Calculated properties

formula; space group; system; functional; remark; result
In2Al2AsSb3; Fmm2; -; BEEF-vdW; doubtful: the gap is so narrow that the bands may be crossed or inverted; calculated band gap 0.14 eV
Y8Te3; C2/m; +2% biaxial strain in the (100) plane; DFT (r2SCAN); -; volume 30.8 Å³/atom
GaNiSc; P-62m; -; SCAN; doubtful; density of states within about 0.2 eV of the Fermi level 0.683 states/eV per atom
Al2Fe2Y; I4/mmm; -; DFT (r2SCAN); -; bulk modulus 89 GPa